First-principles data

Calculations on Al on C's site next to Mg on C's site in C (Fd-3m) (in its lowest form at each charge) with HSE06 yield a (0/-) level relative to the valence band maximum of 1.50 eV, a d(E_T − E_V)/dp, 0/-1 level of 2 meV/GPa and a d(E_C − E_T)/dp, 0/-1 level of 4 meV/GPa. With r2SCAN on r2SCAN+rVV10 geometries, we obtain for the reaction Si-C + CH3OH → Si-OCH3 + H-C of one molecule with one Si-C bond in a-SiOCN containing 11 at.% H (Si40O40N18C10H14 cell) (min. found across such bonds) (remark: barely checked against measurements; the glass is a bond-switching model; probably about 0.2 eV too low, to judge by coupled cluster on molecules) a ΔE‡ (relative to the separated gas molecule and glass) of 0.78 eV. Calculations on a Zn atom (bonded to 4 O; 2.53 Å from the defect) at interstitial H (charge +1; as a hydroxyl; nearest metals Zn at 2.5 Å, In at 2.6 Å, In at 2.7 Å, In at 2.9 Å and In at 3.1 Å) in amorphous indium zinc oxide with an atomic In:Zn ratio of 5:1 with r2SCAN (remark: such values missed their lab check; a learned potential made the glass) yield a ⁶⁷Zn quadrupolar coupling constant C_Q of 36.0 MHz and an electric field gradient asymmetry parameter of 0.18. Calculations on an O atom (bonded to 2 Ga and 1 Zn; 2.85 Å from the defect) at an O vacancy holding two H (charge +2; as one H on metal and a hydroxyl; the missing O was bonded to 1 In, 1 Ga and 1 Zn; nearest metals Zn at 1.9 Å, Ga at 2.1 Å, In at 2.9 Å, Ga at 3.3 Å and Ga at 3.3 Å) in amorphous In-Ga-Zn oxide (In:Ga:Zn = 1:2:1) with HSE06 on r2SCAN geometries (remark: such values missed their lab check; a learned potential made the glass) yield a ¹⁷O quadrupole coupling constant (C_Q) of 4.94 MHz. With PBEsol, we obtain for 2-atom palladium cluster on the (111) surface of rhodium (most favorable adsorption geometry found, cluster unreacted with the surface) (remark: the same calculation in r2SCAN+rVV10 missed its lab check) an energy gain per atom on clustering of isolated adatoms (positive if clustering is favorable) of 0.15 eV, a single-atom removal energy, referenced to an isolated adatom on the surface of 0.30 eV, an excess energy per atom relative to the bulk metal of 0.57 eV and a per-atom atomization energy of the supported cluster, to free atoms and the bare surface of 3.87 eV. Calculations on H2O2/F⁻ oxidation of the Ge-Ge bond in GeH(GeH3)2-GeH3, a cluster model of germanium, in water (1 mol dm⁻³ preassociated etchant, 3 further water molecules treated explicitly, oxidation in one elementary step) with PBE0-D3(BJ)/SMD//B3LYP-D4 (remark: this method missed its lab check; ωB97M-V's barriers for Ge and SiGe are far above those from measured etch rates) yield an overall free-energy barrier ΔG‡ (25 °C, largest climb from the reactants or any earlier minimum) of 152.7 kJ/mol and a log10 k (Eyring, per bond, k in s⁻¹, 25 °C, 1 M preassociated etchant) of -14.0. Calculations on the Sc-N pair (Sc_Ga–N_i) in wurtzite GaN (P63mc) (total magnetization (μB): 2 for q = +1, 1 for q = 0) with HISS (remark: from an extrapolated curve; such barriers missed their lab check, and real ones can be far lower) yield a height of the crossing point above the initial-state minimum in the configuration coordinate diagram, electron capture at q = +1 of 0.13 eV. Calculations on gaseous Sn(OMe)2 (name: dimethoxotin) with G0W0@ωB97X-D3(BJ)//ωB97X-D3(BJ) (remark: not checked against measurements) yield a binding energy of occupied level 2 counted down from the HOMO, degenerate levels counted once of 9.9 eV, a binding energy of occupied level 3 counted down from the HOMO, degenerate levels counted once of 10.4 eV, a binding energy of occupied level 4 counted down from the HOMO, degenerate levels counted once of 10.6 eV, a binding energy of occupied level 5 counted down from the HOMO, degenerate levels counted once of 12.1 eV, a binding energy of occupied level 6 counted down from the HOMO, degenerate levels counted once of 14.3 eV and a binding energy of occupied level 7 counted down from the HOMO, degenerate levels counted once of 14.7 eV. With harmonic transition-state theory on rev-vdW-DF2, we obtain for the reaction RuCp2* → Ru(Cp)* + (Cp)* on Ru(0001) precovered with 3.8 CO per nm² (A = 1.59 nm²) (remark: this method missed its lab check on clean surfaces' barriers; the saddle is mainly another motion than the bond's breaking; may be too fast, as any rise to the separated fragments isn't counted) a 200 °C forward rate constant, log10(k/s⁻¹) of -0.9, a 300 °C forward rate constant, log10(k/s⁻¹) of 1.5 and a 400 °C forward rate constant, log10(k/s⁻¹) of 3.1. Calculations on the N-Ti pair (NO–TiHf) in tetragonal Hf1 O4 Si1 (I41/amd) (charge 0, spin 1/2, about Cs symmetry, nucleus: Ti with 7 O at 2.01 to 2.27 Å and 1 N at 2.06 Å, part of the defect, 2.06 Å from the atom with the most spin) with HSE06 (remark: transition-metal guests' couplings missed their lab check) yield a ⁴⁷Ti hyperfine matrix eigenvalue with the smallest absolute value of 3.48 MHz, a ⁴⁷Ti hyperfine matrix eigenvalue with the second-largest absolute value of 4.47 MHz, a principal titanium-47 hyperfine parameter of greatest magnitude of 4.81 MHz and a core spin-polarisation contribution to the ⁴⁷Ti Fermi contact term of -1.54 MHz. Calculations on Be migration by the vacancy mechanism in ZrN (Fm-3m) (on N's site, paired with a vacancy of N) with r2SCAN (remark: this method missed its lab check) yield an E_a for diffusion at constant c_v of 3.38 eV. Calculations on an O atom (bonded to 2 In and 1 Ga; 2.61 Å from the defect) at interstitial H (charge +1; as a hydroxyl; nearest metals Ga at 2.4 Å, In at 2.6 Å, In at 2.6 Å, In at 2.7 Å and In at 2.9 Å) in amorphous In-Ga oxide (In:Ga = 1:1) with LAK on r2SCAN geometries (remark: such values missed their lab check; a learned potential made the glass) yield a ¹⁷O quadrupole coupling constant (C_Q) of 4.57 MHz. With r2SCAN on HSE06 geometries, we obtain for Al on Zr's site next to W on Hf's site in HfZrO4 (Pc) (polar orthorhombic phase, Hf and Zr in alternate (001) planes, charge -1, spin 1, about C1 symmetry, nucleus: Zr with 7 O at 2.04 to 2.28 Å, 3.46 Å from the atom with the most spin) (remark: not checked against measurements) a C_Q(⁹¹Zr) of 21.8 MHz. With r2SCAN+rVV10, we obtain for the reaction Ga(C2H5)3(g) → Ga(C2H5)2* + C2H5* (dissociative adsorption; Ga(C2H5)2 goes to the In adatom and C2H5 to the In rest atom) at an adatom and the nearest rest atom (bare In and bare In) on clean InN(0001) with a 2×2 In-adatom reconstruction (surface supercell of 1.30 nm²) an interatomic distance of the newly created Ga-In bond in the reaction product of 2.77 Å and an interatomic distance of the newly created C-In bond in the reaction product of 2.22 Å. With PBEsol, we obtain for a random distribution of Zn on the Al sublattice of tetragonal Al2 Cu1 (I4/mcm) (18% of Al sites, equivalent to 11.9 per 100 total lattice sites) an atomic RMSD from ideal lattice sites of 0.03 Å and a maximum principal strain relative to the perfect crystal at equal volume, in any cell, ±2 percentage points of 2.9 %. Calculations on a near-interface V_O at Si(001)/SiO2, interface model 2 (1.4 Å into the Si from interface 1, total charge 0, reaction: Si-Si + HCl → Si-Cl + H-Si) with r2SCAN+rVV10 + transition-state theory with a kT/h prefactor (remark: one path at one site in one model; may include a change elsewhere in the stack; not checked against measurements) yield a decadic logarithm of the forward rate constant in 1/s, corrected for zero-point energy, at 125 °C of -2.3, a decadic logarithm of the forward rate constant in 1/s, corrected for zero-point energy, at 400 °C of 4.1, a log10 of the ZPE-corrected reverse rate constant in s⁻¹ at 125 °C of -2.7 and a log10 of the ZPE-corrected reverse rate constant in s⁻¹ at 400 °C of 3.9.